crystal & space group & case & functional & remark & result \\
\hline
a-GaZnO (Ga:Zn = 1:5) & - & Ga atom (neighbours O at 1.86, 1.87 and 1.88 Å; nearest metal Zn at 2.68 Å; 1.86 Å from the defect) with the most spin in its sphere at an O vacancy holding one H (charge 0; as H on metal; the missing O was bonded to 1 Ga and 3 Zn; nearest metals Zn at 1.6 Å, Ga at 1.9 Å, Zn at 2.3 Å, Zn at 2.3 Å and Ga at 3.2 Å) & r²SCAN & a learned potential made the glass; it may ionize in a larger cell; this form is never the stable one in HSE06 & s-orbital spin population in the atom's PAW sphere 0.131 electrons; l = 1 projected spin population in the atom's PAW augmentation sphere 0.102 electrons; spin-up minus spin-down d occupation in the atom's PAW sphere 0.001 electrons \\
aqueous cleavage of the Si-O bond of Si(OH)2-O in the ring Si(OH)2O(SiH2O)2 (a cluster model of strained SiO2) by OH⁻ with N(CH3)4⁺ & - & reactants plus 3 explicit H2O, preformed etchant complex conc. 1 M, associative mechanism & r2SCAN-D4/SMD//B3LYP-D4 & this method missed its lab check & ΔG(separated reactants → reactant complex) at 25 °C -27.9 kJ mol⁻¹; Gibbs free energy of the first transition state (Si-O bond formation and 2 H transfers) relative to the separated reactants at 25 °C 26.1 kJ mol⁻¹; ΔG$_{IM}$ relative to the sum of the isolated reactants (adduct intermediate, T = 25 °C) -8.8 kJ mol⁻¹; ΔG(isolated reactants → transition state 2) for cleavage of the Si–O bond at 25 °C 10.8 kJ mol⁻¹; relative Gibbs energy of the post-reaction complex (25 °C, separated reactants as zero) -39.9 kJ mol⁻¹ \\
surface reaction CoCl$_2$(ads) → CoCl(ads) + Cl(ads) on Co/Si-terminated CoSi(100) initially covered with N(CH$_3$)$_2$ at 3.4 per nm² & - & 1.17 nm² of surface per periodic cell & rev-vdW-DF2 & this method puts whole depositions too far uphill & reaction energy for separately adsorbed reactants and products -0.65 eV \\
(001) face of monoclinic HfO$_2$, reconstructed while bare and then modified by replacing O with 2 F at 5.7 per nm² & - & recoil ejection of HfF from the surface, HfF launched outward along the surface normal with 12.41 eV, all its atoms at one velocity, 3 Hf-O and 3 Hf-F surface bonds, Hf 1.69 Å below the highest atom, 1.06 nm² cell at 0 K, single run, the outgoing fragment being the kicked atoms with any ligands still hanging on, minus any that broke away & r2SCAN molecular dynamics & may be off, as the trajectory didn't conserve energy well & F$_{restore}$ on the departing fragment, t = 15.74 fs 3.65 eV/Å; F$_{restore}$ on the departing fragment, t = 32.63 fs 4.34 eV/Å; F$_{restore}$ on the departing fragment, t = 49.09 fs 4.99 eV/Å; F$_{restore}$ on the departing fragment, t = 69.67 fs 4.86 eV/Å; F$_{restore}$ on the departing fragment, t = 99.67 fs 3.33 eV/Å; F$_{restore}$ on the departing fragment, t = 138.33 fs 0.67 eV/Å \\
bare (110)-oriented tantalum surface & - & surface Ta atom (bonded to H and 10 Ta; level with the adsorbate-free surface's top heavy atom) beside reacted Ru(EtCp)2 (split into C14H17Ru (on Ta) and H (on Ta)), coverage 0.81 × 10¹⁴ cm⁻² & r2SCAN on r2SCAN+rVV10 geometries & other products may be lower & ground-state Bader charge of Ta 0.05 e; Bader charge on Ta in the core-hole state, including the charge of the hole -0.65 e \\
FeAl & Pm-3m, No. 221 & under uniaxial tension along [111], all other stress components relaxed & r²SCAN & a lower, probably false magnetic state was set aside; run without spin, though a magnetic state lies lower at the highest stress & transverse strain ε_[1-10] under an applied tensile strain of 1% -0.2 %; transverse strain ε_[1-10] under an applied tensile strain of 2.5% -0.5 %; transverse strain ε_[1-10] under an applied tensile strain of 5% -0.9 %; transverse strain ε_[1-10] under an applied tensile strain of 7.5% -1.3 %; transverse strain ε_[1-10] under an applied tensile strain of 10% -1.8 %; transverse strain ε_[1-10] under an applied tensile strain of 12.5% -2.3 % \\
Si (Fd-3m) with Mn on 1.56% of the Si sites (7.7×10²⁰ cm⁻³) & - & periodic array of neutral dopants, at the undoped r2SCAN lattice, site symmetry -43m, no spin-orbit coupling & LAK on r2SCAN geometries & not checked against measurements; the valence band edge is ill-defined & theoretical centroid of the second-lowest majority-spin impurity band in the band gap, measured from the valence band maximum 0.59 eV; theoretical second-lowest majority-spin in-gap impurity band bottom above the VBM 0.46 eV; theoretical top of the second-lowest majority-spin impurity band in the gap above the valence band edge 0.81 eV; occupation of the second-lowest majority-spin in-gap impurity band 6 %; fraction of the second-lowest majority-spin impurity band in the gap localized on Mn 29 %; fraction of the second-lowest majority-spin in-gap impurity band localized on the neighbors of Mn 28 % \\
W & Im-3m, No. 229 & randomly distributed substitutional Mg on W sites, 12.0 defects per 100 lattice sites & LDA on PBEsol geometries & - & DOS at E$_F$ 0.51 states/(eV atom) \\
C diffusion along the Σ13 (31-40)[0001] symmetric tilt grain boundary in hcp Ru & - & - & RPBE & the same calculation in r2SCAN missed its lab check & segregation energy from the Ru lattice interior, most stable bulk site as reference (negative = stable segregation) -1.06 eV \\
aqueous cleavage of the Si-O bond of Si(OH)3-OSO2OH (a cluster model of SiO2 in sulfuric acid) by OH⁻ with N(CH3)4⁺ & - & reactants plus 3 explicit H2O, preformed etchant complex conc. 1 M, associative mechanism, alt. to lowest path found & PBE0-D3(BJ)/SMD//B3LYP-D4 & this method missed its lab check & largest free energy barrier at 25 °C measured from the reactants or any preceding minimum 46.0 kJ mol⁻¹ \\
zinc-blende ZnS & - & S monovacancy, spin state with total moment 1 μB for defect charge +1 and 0 μB for defect charge 0 & HSE06 & one charge is never the lowest (negative U); such values missed their lab check & E$_{rel}$ (q = +1, from the q = 0 geometry) 1.25 eV; E$_{rel}$ (q = 0, from the q = +1 geometry) 1.27 eV \\
H-covered diamond(110) & - & reaction H(g) + H* → H2(g) (abstraction by a radical) at a surface C atom, 1.07 nm² cell & transition-state theory on ωB97M-V//r2SCAN+rVV10 & r2SCAN+rVV10 missed its lab check on barriers & base-10 logarithm of the per-site rate (s⁻¹, per free site) of barrier crossing from the gas at 1 Torr and 700 °C 4.4; base-10 logarithm of the per-site rate (s⁻¹, per free site) of barrier crossing from the gas at 1 Torr and 900 °C 4.6; base-10 logarithm of the per-site rate (s⁻¹, per free site) of barrier crossing from the gas at 1 Torr and 1100 °C 4.7 \\
low quartz (SiO$_2$) & - & Zr incorporated on the Si sublattice neighboring P incorporated on the Si sublattice, charge 0, spin 1/2, about C1 symmetry, nucleus: Si with 4 O at 1.60 to 1.63 Å, 3.0 Å from the atom with the most spin & PBEsol on HSE06 geometries & this charge is never the stable one & spin density integrated over the atom's Voronoi cell 0.005 electrons \\
a-InGaO (In:Ga = 1:1) & - & In atom (bonded to 6 O; 3.38 Å from the defect) at an O vacancy holding two H (charge 0; as two H on metals; the missing O was bonded to 3 In and 1 Ga; nearest metals In at 1.9 Å, In at 2.1 Å, Ga at 2.4 Å, In at 2.5 Å and In at 3.9 Å) & LAK on r2SCAN geometries & such values missed their lab check, which had only other elements; a learned potential made the glass & ¹¹⁵In NQCC (C_Q) 109 MHz \\
amorphous In-Ga oxide (In:Ga = 2:1) & - & O atom (bonded to 4 In at 2.13 to 2.27 Å), defect-free, quenched sample 3 & HSE06 on r2SCAN geometries & such values missed their lab check; a learned potential made the glass; the sign means little, as η is near 1 & ¹⁷O QCC (C_Q) 2.93 MHz \\
BN & F-43m, No. 216 & diffusion of the F$_{N}$-V$_{N}$ complex, path: the lowest for long-range travel, charge +3 & PBEsol & the pair may not be bound; not checked against measurements & migration energy barrier 5.79 eV \\
*HN(CH$_3$)$_2$ → *N(CH$_3$)$_2$ + *H on the Si/Ti-terminated Ti$_5$Si$_3$(0001) facet & - & - & optB88-vdW//rev-vdW-DF2 & the same calculation in rev-vdW-DF2 missed its lab check; the program warned about an electronic state & E$_a$ from the adsorbed reactant 0.78 eV; transition-state energy referenced to the vapour-phase reactant -0.68 eV \\
LiF (100) & - & ligand transfer F* + CH3COOH → CH3COO* + HF, which hands CH3COO to a top Li atom (originally bonded to 5 F), simulation cell with a 1.18 nm² cross-section parallel to the surface & rev-vdW-DF2//r2SCAN+rVV10 & not checked against measurements & initial-state adsorption energy E$_{ads}$ (negative values indicate binding) -0.56 eV \\
reaction Al(CH$_3$)$_3$* → Al(CH$_3$)$_2$* + CH$_3$* on Al/Co-terminated CoAl(110) precovered with 3.3 PF$_3$ per nm² & - & 0.91 nm² of surface per periodic cell & r2SCAN+rVV10//rev-vdW-DF2 & the same calculation in rev-vdW-DF2 missed its lab check on clean surfaces' barriers; it may split as it lands; the energy of spin polarization is rev-vdW-DF2's; no saddle, as the path falls straight to the products; the slab's lower magnetic state isn't used; DFT didn't follow the whole path & top of the proposed energy profile, referenced to the adsorbed reactant 0.31 eV \\
amorphous indium gallium zinc oxide with an atomic ratio of In:Ga:Zn = 2:3:1 & - & Ga atom (with a share of the trapped electrons; neighbours O at 1.87, 1.89 and 1.91 Å; nearest metal In at 2.62 Å; 1.72 Å from the defect) at an O vacancy holding one H (charge -1; as H on metal; the missing O was bonded to 1 In and 2 Ga; nearest metals Ga at 1.7 Å, In at 1.8 Å, Ga at 2.1 Å, Ga at 3.0 Å and Ga at 3.5 Å) & HSE06 ΔSCF on r2SCAN geometries & not checked against measurements; a learned potential made the glass; the structure isn't a minimum in HSE06; metals trap two of the electrons, and in HSE06 such forms are almost never as stable as charge +1; includes a lasting rearrangement of the glass; without the cell's charged background, about 0.2 eV higher per unit of positive charge & Ga 2p chemical shift in binding energy, referenced to the average of all Ga sites in the defect-free film -0.44 eV \\
tetragonal SrTiO3 & I4/mcm & Pd on Ti's site, charge -1, spin 1/2, about C1 symmetry, nucleus: O with 1 Ti at 1.82 Å, 1 Pd at 2.13 Å and 3 Sr at 2.56 to 2.76 Å, 2.13 Å from the atom with the most spin, mean of 2 alike & r2SCAN on HSE06 geometries & some of the distortion may be the host's own & ¹⁷O quadrupolar coupling constant C$_Q$ -2.44 MHz; spin density integrated over the atom's Voronoi cell 0.115 electrons \\
bare TiN(100) & - & C atom (bonded to H and 2 C, and to Ti of the surface) of intact adsorbed MgCp2, coverage 0.86 per nm² & PBEsol ΔSCF on r2SCAN+rVV10 geometries & not checked against measurements; partly dissociated, with a bond stretched by over 18% & core-level C 1s binding-energy shift (relative to C bonded to H, 2 C and Mg in gaseous MgCp2, after adding the adsorbate-free surface's work function) -2.38 eV \\
aluminum (100) surface, bare before adsorption, with 12.6 × 10¹⁴ N atoms/cm² adsorbed & - & simulation cell with a 1.27 nm² cross-section parallel to the surface & r2SCAN+rVV10 & a rebuilt layer, which a real surface needn't reach; from a provisional projection & mean ICOHP of the intact Al–Al back bonds before modification, for surface Al bonded to 3 N of the added atoms -2.11 eV; average back-bond ICOHP to Al after surface modification (unbroken bonds, surface Al with 3 added N) -0.69 eV \\
wurtzite AlN with Ga on 12.5% of the cation sites and La on 12.5% of the cation sites & - & stress-free, one quasi-random Al36Ga6La6N48 cell, uniform polarization reversal through the layered hexagonal structure & HSE06 on r2SCAN+rVV10 geometries & not checked against measurements & activation barrier for ferroelectric switching 303.7 meV per formula unit \\
O vacancy with added F near the amorphous Al$_2$O$_3$/amorphous SiO$_2$ interface & - & at a depth of 2.1 Å in amorphous Al$_2$O$_3$ from interface 1 & HSE06 & one site in one model; includes a wider rearrangement of the stack; not checked against measurements & F binding energy with E$_F$ at the conduction band edge of a-Al$_2$O$_3$ (free-atom reference, positive = bound) 6.68 eV \\
reaction CH3OH* → CH3* + OH* on Ir(111) precovered with 1.9 (MeCp) per nm² & - & 1.61 nm² of surface per periodic cell & r2SCAN+rVV10//rev-vdW-DF2 & the same calculation in rev-vdW-DF2 missed its lab check on clean surfaces' barriers; it binds differently on the clean surface; the clean surface's cell may differ in width & TS energy shift, covered minus clean surface, gas-referenced -0.08 eV \\
SiH$_3$CH$_3$* → CH$_3$* + SiH$_3$* step on Si-terminated tetragonal-phase MoSi$_2$(112) at an I pre-coverage of 5.6 nm⁻² & - & 1.24 nm² of surface per periodic cell & rev-vdW-DF2 & this method missed its lab check on clean surfaces' barriers; the surface itself rearranges; the barrier may be far too high, as the path may not begin at the reactant's lowest pose; the layer rearranges into a higher form than its reference, and a lower one may exist; the search may have missed a lower arrangement of the layer & E$_a$ from the adsorbed reactant 2.21 eV; activation barrier for the back reaction starting from separately adsorbed products 1.89 eV \\
the reaction cyclo[C(CO)CHCHCHCH]* + O* → cyclo[C(CO)CCHCHCH]* + OH* on Pt(111) & - & - & harmonic transition-state theory on optB88-vdW//rev-vdW-DF2 & the same calculation in rev-vdW-DF2 missed its lab check on barriers & log10 of the forward rate coefficient in s⁻¹ per surface site at 200 °C, for unit coverages of the reactants -1.3; log10 of the forward rate coefficient in s⁻¹ per surface site at 300 °C, for unit coverages of the reactants 1.4; log10 of the forward rate coefficient in s⁻¹ per surface site at 400 °C, for unit coverages of the reactants 3.2; common logarithm of the rate constant of the back reaction in s⁻¹ per site, at 300 °C and unit coverages 5.7 \\
Mo & Im-3m, No. 229 & (100) cleavage through a layer of substitutional Pd on Mo sites, 1 Pd per 4 primitive in-plane unit cells (planar density 2.52 × 10¹⁴ cm⁻²), electrically neutral cell, fracture plane between layers initially 1.58 Å apart & PBEsol on rescaled r2SCAN geometries & the same calculation in r2SCAN missed its lab check; may be of another magnetic state & change in relaxed cleavage energy per palladium atom (energy of segregation from the crystal to the cleaved surface, negative means embrittlement) -2.35 eV; relaxed (W$_{sep}$ − W$_{sep}$,pure)/W$_{sep}$,pure -13.5 % \\
clean GaP(110) surface & - & etch step *PH2 + *PH → *P + PH3(g) (PH3 forming from PH2 and a neighbouring PH; once the site has reacted with 3 HBr), computational cell spanning 1.25 nm² in the surface plane & HSE06-D3(BJ)//r2SCAN+rVV10 & its k-points omit Γ, so the gap may be too wide & theoretical HOMO–LUMO gap of the thin slab at the transition state, including surface states 2.11 eV \\
a-InZnO (In:Zn = 1:5) & - & O atom (neighbours Zn at 1.93 Å (which has 4 O), Zn at 2.00 Å (4 O), In at 2.10 Å (5 O), Zn at 2.16 Å (5 O); 2.53 Å from the defect) at an O vacancy (charge +2; the missing O was bonded to 3 In and 2 Zn; nearest metals In at 2.5 Å, In at 2.5 Å, Zn at 2.5 Å, In at 2.6 Å and Zn at 2.7 Å) & r2SCAN with half a core hole & such values missed their lab check; a learned potential made the glass & O K-edge absorption onset shift relative to the same atom without the defect -0.70 eV; O K-edge NEXAFS centroid shift referenced to the same atom without the defect -0.25 eV \\
Si–N bond-breaking reaction of Si(NH$_2$)F$_2$-NHSiH$_3$ (a cluster representing silicon nitride) with HF and HCl in water & - & reactants plus 3 explicit H2O, preformed etchant complex conc. 1 M, associative mechanism & DLPNO-CCSD(T)/CBS//B3LYP-D4 plus ωB97M-V/SMD solvation & this method missed its lab check & ΔG(separated reactants → reactant complex) at 25 °C 7.0 kJ mol⁻¹; Gibbs free energy of the first transition state (Si-F bond formation) relative to the separated reactants at 25 °C 11.2 kJ mol⁻¹; Gibbs free energy of the first intermediate (adduct) relative to the separated reactants at 25 °C -48.6 kJ mol⁻¹; G$_{rel}$ of the 2nd TS (2 H transfers, T = 25 °C, zero at isolated reactants) -37.7 kJ mol⁻¹; free energy of intermediate 2 (an adduct) with respect to the isolated reactants at 25 °C -54.4 kJ mol⁻¹; relative free energy ΔG of the adduct INT3 at 25 °C with the separated reactants as reference -115.8 kJ mol⁻¹ \\